Calculated properties

HSE06 on r²SCAN geometries gives an In atom (bonded to 5 O; 3.57 Å from the defect) at an O vacancy (charge 0; the missing O was bonded to 3 In and 1 Zn; nearest metals In at 1.7 Å, In at 1.8 Å, In at 2.7 Å, Zn at 2.7 Å and In at 3.6 Å) in amorphous In-Ga-Zn-O (In:Ga:Zn = 5:1:3) (remark: such values missed their lab check, which had only other elements; a learned potential made the glass) a quadrupole coupling C_Q of ¹¹⁵In of -306 MHz.

r²SCAN ΔSCF predicts that an O atom (neighbours Ga at 1.86 Å (which has 4 O), Ga at 1.88 Å (5 O), Zn at 2.04 Å (5 O), Ga at 2.31 Å (5 O)) in amorphous In-Ga-Zn-O (In:Ga:Zn = 4:2:3) (no defects, quench #6) (remark: not checked against measurements; a learned potential made the glass) has a core-level O 1s binding-energy shift (relative to its element's mean in the defect-free film) of 0.41 eV.